First-principles data

ZnBe3O4 [I-42m], electrons by HSE06+SOC -> maximum S²σ/τ at room temperature 2.8 ×10¹⁰ W/(m K² s), maximum S²σ/τ at 600 K 7.7 ×10¹⁰ W/(m K² s), maximum S²σ/τ at 900 K 14 ×10¹⁰ W/(m K² s)